DFT results

## monoclinic GdAu3O6 (space group C2/c), (11-3) facet
r2SCAN results
remark: may be polar
specific surface energy: 1.14 J/m²

## Mg5Ag2Sb4 (space group I-4), (102) surface
r2SCAN results
specific surface energy: 0.49 J/m²

## RuC (space group F-43m), (211) surface
r2SCAN results
remark: may be polar
specific surface energy: 2.57 J/m²

## trigonal InSnTaO6 (space group P321), (10-11) facet
r2SCAN results
specific surface energy: 1.22 J/m²

## orthorhombic LiIn2Ga4 (space group Fmmm), (100) facet
r2SCAN results
specific surface energy: 0.59 J/m²

## tetragonal barium orthotellurate (Ba3TeO6) (space group I4/m), (211) facet
r2SCAN results
specific surface energy: 0.80 J/m²

## rhombohedral TlPbF3 (space group R3m), (21-31) facet
r2SCAN+rVV10 results
remark: perhaps lowered by a distortion
specific surface energy: 0.26 J/m²

## tetragonal TiBi4 (space group P4/mcc), (310) facet
r2SCAN+rVV10 results
specific surface energy: 0.43 J/m²

## NF3 (space group P63), (21-31) surface
r2SCAN+rVV10 results
specific surface energy: 0.09 J/m²

## orthorhombic LaIr2B2 (space group Fddd), (110) facet
r2SCAN results
specific surface energy: 1.50 J/m²

## rhombohedral sodium tin trichloride (NaSnCl3) (space group R3c), (10-14) facet
r2SCAN results
specific surface energy: 0.16 J/m²

## orthorhombic Ca2PdH4 (space group Pnma), (210) facet
r2SCAN results
specific surface energy: 0.67 J/m²

## wurtzite zinc(II) selenide, (21-30) facet
r2SCAN results
specific surface energy: 0.38 J/m²
measured: ZnSe (F-43m): surface energy = 0.6 J/m² ((110) face, fracture energy, fracture experiments)

## cubic LiDy2Rh (space group Fm-3m), (311) facet
PBEsol results
specific surface energy: 1.08 J/m²

## monoclinic tridymite (silicon dioxide) (space group Cc), (100) facet
r2SCAN results
specific surface energy: 2.27 J/m²
measured: SiO2 (amorphous): mean surface energy = 0.259 J/m² (296 K, heat of solution)

## rhombohedral Te4I (space group R-3m), (01-12) facet
r2SCAN+rVV10 results
remark: perhaps lowered by a distortion
specific surface energy: 0.23 J/m²